DFT results

| crystal | symmetry | theory | result |
|---|---|---|---|
| B2 LuAu | Pm-3m, No. 221 | r2SCAN meta-GGA | nearest-neighbour Lu–Au distance 3.03 angstrom |
| Ti5Zn4Ga | P4/mmm, No. 123 | r2SCAN meta-GGA | heat of formation -0.3 eV/atom |
| TiAt2 | P-3m1, No. 164 | r2SCAN+rVV10 shifted to the HSE06 gap | RI (long-wavelength limit) 2.30; ε∞ 5.31; refractive index n (λ = 589 nm) 2.49; long-wavelength birefringence 0.220; birefringence at a wavelength of 589 nm 0.466; direct absorption edge (α = 1 μm⁻¹) 2.52 eV |
| Pd6AuBi3 | C2/m, No. 12 | r2SCAN meta-GGA | heat of formation -0.2 eV/atom |